Calculations on the La<sub>Al</sub>–Cl<sub>O</sub> complex in α-Al<sub>2</sub>O<sub>3</sub> (charge 0, spin 1/2, about C1 symmetry, nucleus: O with 3 Al at 1.82 to 1.86 Å and 1 La at 2.17 Å, 2.17 Å from the atom with the most spin) with HSE06 (remark: this charge is never the stable one) yield a spin-up minus spin-down p occupation in the atom's PAW sphere of 0.023 electrons.